First-principles data

Formula	Space group	System	Functional	Remark	Result
Ti₃CrC₄	R3̄m, #166	neutral C vacancy (next to 6 Ti), periodic cell with 32 atoms	HISS	-	density of states within about 0.4 eV of the Fermi level 0.184 states/eV per atom; spin polarisation near the Fermi level 41.48 %; net spin moment of the cell 9.283 μB; largest spin moment on one atom 2.415 μB
MoRh6Ga	P4/mmm	-	PET-MAD-S 1.6 (machine-learned potential)	-	elastic constant C44 156.7 GPa; Poisson's ratio (Hill average) 0.295; longitudinal speed of sound in a polycrystal 5.684 km/s; transverse speed of sound in a polycrystal 3.063 km/s; elastic Debye temperature 423.8 K
KTlCl₂	Fm3̄m, #225	(110) surface, 8.0 Å slab	DFT-PBEsol	-	calculated band gap 3.2 eV
V7Pt	I4/mmm	W substituting for V (next to 4 Pt and 10 V), 1 in 28	DFT-r2SCAN	-	lattice constant a 4.226 Å; lattice constant c 12.02 Å; mean distance from the doped site to its 14 nearest neighbours 2.787 Å; change in volume per atom 0.623 %
La₂AsTe	R3̄m, #166	-	HSE12	-	calculated band gap 0.0 eV
Nb₅C₂	C2/c, #15	(110) surface, 10.0 Å slab	r2SCAN+SOC	-	work function 3.9 eV
NiSe₂	-	atomically thin sheet	vdW-DF3-opt1	-	ionization energy 5.1 eV
SrMgZn	P6̄m2, #187	(112̄0) surface, 7.2 Å slab	MACE-MPA-0 (machine-learned potential)	-	surface energy 0.6 J/m²
DyCu₂Si₂	I4/mmm, #139	-	DFT-HSE06	-	magnetic moment 0.9 μB per atom
Cd3HgS2Se2	R3m	(11-20) surface, 8.4 Å film	DFT (LDA)	-	electron affinity 4.7 eV
Mg₂LaPd	Cmcm, #63	(001) surface, 12.4 Å slab	optB88-vdW	-	work function 3.3 eV
ordered Sn₀.₂₅Ge₀.₇₅S₀.₅Se₀.₅	Cm, #8	neutral interstitial Li atom, 32 atoms per supercell, pure elements as reference	DFT (LDA)	doubtful: it includes the strain energy of another functional's geometry	formation energy -0.6 eV
Sb₇As	Fmm2, #42	-	r2SCAN+D3(BJ)	doubtful	density of states within about 0.4 eV of the Fermi level 0.146 states/eV per atom
Sr₃Mg₂Al₄	C2/m, #12	(110) surface, 8.8 Å slab	DFT-r2SCAN	-	density of states within about 0.2 eV of the Fermi level 0.533 states/eV per atom
MnIrCoSi	Imm2, #44	-	DFT-r2SCAN	-	volume 12 Å³ per atom
Ba2MgB2S6	C2/m	(100) surface, 9.9 Å film	DFT-PBEsol	-	calculated smallest direct gap 1.655 eV